1. the aqueous cleavage of the Ge-H bond of GeH(GeH3)2-H (a cluster model of germanium) by HF2⁻, 6 further explicit waters, etchant at 1 mol/L, direct path with no adduct: PBE0-D3(BJ)/SMD//B3LYP-D4 (remark: this method missed its lab check; ωB97M-V's barriers for Ge and SiGe are far above those from measured etch rates) Gibbs energy of activation at 25 °C taken as the largest increase from the reactants or any preceding minimum 132.1 kJ mol⁻¹, log10 of the Eyring rate constant per bond (s⁻¹) at 25 °C and 1 M etchant -10.3
2. aqueous cleavage of the Si-F bond of Si(OSiH3)(OH)2-F (a cluster model of fluorinated SiO2) by acid hydrolysis with H3O⁺, 3 further explicit waters, etchant at 1 mol/L, an alternative to the lowest path found, associative path: DLPNO-CCSD(T)/CBS//B3LYP-D4 plus ωB97M-V/SMD solvation (remark: this method missed its lab check; probably too high, as the hydronium must stay beside the bond) Gibbs energy of activation at 25 °C taken as the largest increase from the reactants or any preceding minimum 115.6 kJ mol⁻¹
3. the aqueous cleavage of the Ge-O bond of Ge(OH)3-OGe(OH)3 (a cluster model of GeO2) by NH3, 3 further explicit waters, etchant at 1 mol/L, an alternative to the lowest path found, associative path: ωB97M-V/C-PCM//B3LYP-D4 (remark: this method missed its lab check) Gibbs energy of activation at 25 °C taken as the largest increase from the reactants or any preceding minimum 81.7 kJ mol⁻¹
4. aqueous cleavage of the Hf-O bond of Hf(OH)3-OAl(OH)2(H2O) (a cluster model of doped or mixed HfO2) by HCl, 3 further explicit waters, etchant at 1 mol/L, its parts already together, a path on which the metal first binds the new group: ωB97M-V/SMD//B3LYP-D4 (remark: this method missed its lab check; the metal has fewer neighbors than in many solids, so may react far more easily than its film; the metal may hold too few waters; ωB97M-V's barriers on metals are below measured ones; forms with a further bridge, which can be much lower, were left out) Gibbs energy of activation at 25 °C taken as the largest increase from the reactants or any preceding minimum 56.5 kJ mol⁻¹, log10 of the pseudo-first-order Eyring rate constant per bond in s⁻¹ at 25 °C and 1 mol/L preassociated etchant 2.9